Calculated properties

ordered KI0.5Cl0.5 [P4/mmm] | AM05 | V/N 39.7 Å³/atom
HfTa2Nb2C5 [C2/m] | r2SCAN | V/N 11.4 Å³/atom
Ni3Pt3Al2 [Fmmm] | r2SCAN | V/N 13.0 Å³/atom
Sc3O [P6322] | SevenNet-0 (machine-learned potential) | V/N 17.5 Å³/atom
CsCaBr3 [Cmcm] | HSE06 | V/N 37.1 Å³/atom
Ti3MoCo2Si3 [Amm2] | PBEsol | V/N 13.3 Å³/atom
Pd2In3Pb [Fmm2] | r2SCAN | V/N 21.2 Å³/atom
Rb2TeBr4I2 [I4/m] | PBEsol | V/N 37.1 Å³/atom